First-principles data

A two-dimensional (2D) nanosheet of 3R-MoS2 (2L) was studied in LDA (remark: doubtful), where its effective mass of electrons equals 0.76 mₑ.